- diffusion of the interstitial H along the (211) twin boundary in C11b MoSi2: r²SCAN (remark: not checked against measurements) segregation energy from the same defect in bulk MoSi2 (negative if bound) -0.66 eV